Crystal & Symmetry & Theory & Result \\
\hline
CsTlSiS₃ & P-1, #2 & r2SCAN+rVV10 shifted to the HSE06 gap & refractive index in the long-wavelength limit 2.18; electronic contribution to the dielectric constant 4.75; 589 nm refractive index 2.29; birefringence Δn at long wavelengths 0.148; refractive-index anisotropy at 589 nm 0.170; Abbe number 15 \\
C20H15ClN2O & P-1 & r2SCAN+rVV10 shifted to the HSE06 gap & refractive index in the long-wavelength limit 1.94; electronic contribution to the dielectric constant 3.78; 589 nm refractive index 2.11; birefringence Δn at long wavelengths 0.461; refractive-index anisotropy at 589 nm 0.616; photon energy at which the direct absorption coefficient reaches 1 μm⁻¹ 2.42 eV \\
NaScSeS & R3m, #160 & r2SCAN shifted to the HSE06 gap & refractive index in the long-wavelength limit 2.40; electronic contribution to the dielectric constant 5.74; 589 nm refractive index 2.57; birefringence Δn at long wavelengths 0.184; refractive-index anisotropy at 589 nm 0.265; photon energy at which the direct absorption coefficient reaches 1 μm⁻¹ 3.22 eV \\
Ca₆HfO₈ & Fm-3m, #225 & r2SCAN shifted to the HSE06 gap & refractive index in the long-wavelength limit 1.81; electronic contribution to the dielectric constant 3.26; 589 nm refractive index 1.83; Abbe number 45; photon energy at which the direct absorption coefficient reaches 1 μm⁻¹ 6.22 eV; calculated onset–gap separation (E_onset − E_gap) 0.37 eV \\
CsSrBiBr₆ & P312, #149 & r2SCAN shifted to the HSE06 gap + SOC & refractive index in the long-wavelength limit 1.88; electronic contribution to the dielectric constant 3.52; 589 nm refractive index 1.98; birefringence Δn at long wavelengths 0.002; refractive-index anisotropy at 589 nm 0.004; Abbe number 10 \\
Ca₂Sb & I4/mmm, #139 & r2SCAN+rVV10 shifted to the HSE06 gap & refractive index in the long-wavelength limit 3.27; electronic contribution to the dielectric constant 10.7; 589 nm refractive index 3.00; birefringence Δn at long wavelengths 0.287; refractive-index anisotropy at 589 nm 1.141; photon energy at which the direct absorption coefficient reaches 1 μm⁻¹ 0.64 eV \\
MgCdO₂ & I-42d, #122 & r2SCAN shifted to the HSE06 gap & refractive index in the long-wavelength limit 1.89; electronic contribution to the dielectric constant 3.57; 589 nm refractive index 1.98; birefringence Δn at long wavelengths 0.013; refractive-index anisotropy at 589 nm 0.003; photon energy at which the direct absorption coefficient reaches 1 μm⁻¹ 2.69 eV \\
Bi2SiO5 & Cmc21 & r2SCAN shifted to the HSE06 gap & refractive index in the long-wavelength limit 2.11; electronic contribution to the dielectric constant 4.45; 589 nm refractive index 2.16; birefringence Δn at long wavelengths 0.068; refractive-index anisotropy at 589 nm 0.075; Abbe number 29 \\
Cu₃ZnW₄O₁₆ & P1, #1 & r2SCAN shifted to the HSE06 gap & refractive index in the long-wavelength limit 2.21; electronic contribution to the dielectric constant 4.87; 589 nm refractive index 2.27; birefringence Δn at long wavelengths 0.219; refractive-index anisotropy at 589 nm 0.256; Abbe number 24 \\
BaSrAuI & R3m, #160 & r2SCAN+rVV10 shifted to the HSE06 gap & refractive index in the long-wavelength limit 7.36; electronic contribution to the dielectric constant 54.2; 589 nm refractive index 1.44; birefringence Δn at long wavelengths 4.376; refractive-index anisotropy at 589 nm 1.272; photon energy at which the direct absorption coefficient reaches 1 μm⁻¹ 0.23 eV \\
LiAsF6·H2O & Imma & r2SCAN shifted to the HSE06 gap & refractive index in the long-wavelength limit 1.40; electronic contribution to the dielectric constant 1.97; 589 nm refractive index 1.41; birefringence Δn at long wavelengths 0.016; refractive-index anisotropy at 589 nm 0.015; Abbe number 98 \\
NaSr3Y(PO4)3F & P-3 & r2SCAN shifted to the HSE06 gap & refractive index in the long-wavelength limit 1.64; electronic contribution to the dielectric constant 2.70; 589 nm refractive index 1.66; birefringence Δn at long wavelengths 0.011; refractive-index anisotropy at 589 nm 0.011; Abbe number 74 \\
rubidium carbonate & P2₁/c, #14 & r2SCAN shifted to the HSE06 gap & refractive index in the long-wavelength limit 1.55; electronic contribution to the dielectric constant 2.39; 589 nm refractive index 1.56; birefringence Δn at long wavelengths 0.092; refractive-index anisotropy at 589 nm 0.097; Abbe number 66 \\
Rb₂NaNiF₆ & I4/mmm, #139 & r2SCAN+U shifted to the HSE06 gap & refractive index in the long-wavelength limit 1.53; electronic contribution to the dielectric constant 2.35; 589 nm refractive index 1.55; birefringence Δn at long wavelengths 0.054; refractive-index anisotropy at 589 nm 0.060; Abbe number 27 \\
CaLa₂ThN₄ & I4/mmm, #139 & r2SCAN shifted to the HSE06 gap + SOC & refractive index in the long-wavelength limit 2.69; electronic contribution to the dielectric constant 7.25; 589 nm refractive index 3.01; birefringence Δn at long wavelengths 0.030; refractive-index anisotropy at 589 nm 0.027; photon energy at which the direct absorption coefficient reaches 1 μm⁻¹ 1.62 eV \\
Ba₂PbAs₂O₆ & R-3m, #166 & r2SCAN shifted to the HSE06 gap & refractive index in the long-wavelength limit 2.05; electronic contribution to the dielectric constant 4.22; 589 nm refractive index 2.12; birefringence Δn at long wavelengths 0.045; refractive-index anisotropy at 589 nm 0.057; Abbe number 22 \\
C16H13N3O3 & R3 & r2SCAN+rVV10 shifted to the HSE06 gap & refractive index in the long-wavelength limit 1.79; electronic contribution to the dielectric constant 3.19; 589 nm refractive index 1.85; birefringence Δn at long wavelengths 0.012; refractive-index anisotropy at 589 nm 0.018; Abbe number 17 \\
CsRb₂KI₄ & P2/m, #10 & r2SCAN+rVV10 shifted to the HSE06 gap & refractive index in the long-wavelength limit 1.70; electronic contribution to the dielectric constant 2.90; 589 nm refractive index 1.74; birefringence Δn at long wavelengths 0.002; refractive-index anisotropy at 589 nm 0.002; Abbe number 27 \\
low-temperature argyrodite Ag₈SnSe₆ & - & r2SCAN shifted to the HSE06 gap & refractive index in the long-wavelength limit 3.01; electronic contribution to the dielectric constant 9.08; 589 nm refractive index 3.24; birefringence Δn at long wavelengths 0.024; refractive-index anisotropy at 589 nm 0.123; photon energy at which the direct absorption coefficient reaches 1 μm⁻¹ 0.95 eV \\
K₄Ni(N₃)₆·2H₂O & P-1, #2 & r2SCAN shifted to the HSE06 gap & refractive index in the long-wavelength limit 1.75; electronic contribution to the dielectric constant 3.07; 589 nm refractive index 1.79; birefringence Δn at long wavelengths 0.492; refractive-index anisotropy at 589 nm 0.536; Abbe number 27 \\
BaNd₂PtO₅ & P4/mbm, #127 & r2SCAN shifted to the HSE06 gap & refractive index in the long-wavelength limit 2.22; electronic contribution to the dielectric constant 4.92; 589 nm refractive index 2.28; birefringence Δn at long wavelengths 0.034; refractive-index anisotropy at 589 nm 0.042; Abbe number 25 \\
BaAtF & P4/nmm, #129 & r2SCAN shifted to the HSE06 gap + SOC & refractive index in the long-wavelength limit 2.03; electronic contribution to the dielectric constant 4.11; 589 nm refractive index 2.10; birefringence Δn at long wavelengths 0.026; refractive-index anisotropy at 589 nm 0.029; Abbe number 19 \\
C₁₀H₁₂CuN₈S₂ & P2₁/c, #14 & r2SCAN+rVV10 shifted to the HSE06 gap & refractive index in the long-wavelength limit 1.76; electronic contribution to the dielectric constant 3.10; 589 nm refractive index 1.80; birefringence Δn at long wavelengths 0.306; refractive-index anisotropy at 589 nm 0.351; Abbe number 22 \\
In(TeO3)Cl & P21/c & r2SCAN+rVV10 shifted to the HSE06 gap & refractive index in the long-wavelength limit 2.02; electronic contribution to the dielectric constant 4.07; 589 nm refractive index 2.07; birefringence Δn at long wavelengths 0.158; refractive-index anisotropy at 589 nm 0.171; Abbe number 28 \\
ZnMn₃O₁₀ & P1, #1 & r2SCAN+U+rVV10 shifted to the HSE06 gap & refractive index in the long-wavelength limit 2.05; electronic contribution to the dielectric constant 4.21; 589 nm refractive index 2.14; birefringence Δn at long wavelengths 0.320; refractive-index anisotropy at 589 nm 0.364; Abbe number 16 \\
NbPOCl8 & Pnma & r2SCAN+rVV10 shifted to the HSE06 gap & refractive index in the long-wavelength limit 1.91; electronic contribution to the dielectric constant 3.65; 589 nm refractive index 1.99; birefringence Δn at long wavelengths 0.123; refractive-index anisotropy at 589 nm 0.151; Abbe number 15 \\
Ti₃NbV₂(PO₄)₆ & R3, #146 & r2SCAN+U shifted to the HSE06 gap & refractive index in the long-wavelength limit 1.94; electronic contribution to the dielectric constant 3.76; 589 nm refractive index 1.67; birefringence Δn at long wavelengths 0.359; refractive-index anisotropy at 589 nm 0.181; photon energy at which the direct absorption coefficient reaches 1 μm⁻¹ 1.28 eV \\
Sr2YAlS5 & Cmc21 & r2SCAN shifted to the HSE06 gap & refractive index in the long-wavelength limit 2.21; electronic contribution to the dielectric constant 4.88; 589 nm refractive index 2.30; birefringence Δn at long wavelengths 0.027; refractive-index anisotropy at 589 nm 0.034; Abbe number 19 \\
FrTbZnSe₃ & Cmcm, #63 & r2SCAN+rVV10 shifted to the HSE06 gap & refractive index in the long-wavelength limit 2.31; electronic contribution to the dielectric constant 5.34; 589 nm refractive index 2.44; birefringence Δn at long wavelengths 0.109; refractive-index anisotropy at 589 nm 0.140; Abbe number 13 \\
indium dibromide & Pnna, #52 & r2SCAN+rVV10 shifted to the HSE06 gap & refractive index in the long-wavelength limit 2.04; electronic contribution to the dielectric constant 4.14; 589 nm refractive index 2.13; birefringence Δn at long wavelengths 0.047; refractive-index anisotropy at 589 nm 0.059; Abbe number 13 \\
CsRb₂LaCl₆ & R3, #146 & r2SCAN+rVV10 shifted to the HSE06 gap & refractive index in the long-wavelength limit 1.56; electronic contribution to the dielectric constant 2.43; 589 nm refractive index 1.58; birefringence Δn at long wavelengths 0.007; refractive-index anisotropy at 589 nm 0.007; Abbe number 47 \\
Ca₃Ce₂ThP₆ & C2/m, #12 & r2SCAN+rVV10 shifted to the HSE06 gap & refractive index in the long-wavelength limit 3.51; electronic contribution to the dielectric constant 12.3; 589 nm refractive index 3.51; birefringence Δn at long wavelengths 0.314; refractive-index anisotropy at 589 nm 0.669; photon energy at which the direct absorption coefficient reaches 1 μm⁻¹ 1.45 eV \\